Crystal & Space group & Method & Volume [Å^3/atom] \\
\hline
Cu-In compound Cu7In & Fm-3m, cubic & PET-OMat-S (machine-learned potential) & 13 \\
B6As5Sb & Pm, monoclinic & r²SCAN & 14 \\